First-principles data

formula & case & method & remark & result \\
\hline
bare Mo(110) & one impact of a neutral 35 eV Ar atom, incident along the normal, on a line that passes 0.87 Å from Mo at the top and 0.84 Å from Mo 2.1 Å below the top, slab at 0 K & r²SCAN molecular dynamics & one trajectory, not a mean & greatest depth of the Ar (below the host's highest atom, negative above it) -0.79 Å; closest approach of the projectile to any Mo atom 1.52 Å; greatest recoil energy of any of the slab's Mo atoms 13.01 eV \\
bare Cu(111) & one impact of a neutral 15 eV Ar atom, incident along the normal, aimed at a point 0.1 Å from the highest Cu atom, on a line that passes 0.10 Å from Cu at the top and 1.36 Å from Cu 2.1 Å below the top, slab at 0 K & RPBE molecular dynamics & not checked against measurements; one trajectory, not a mean & greatest depth of the Ar (below the host's highest atom, negative above it) -1.34 Å; greatest recoil energy of any of the slab's atoms 9.93 eV \\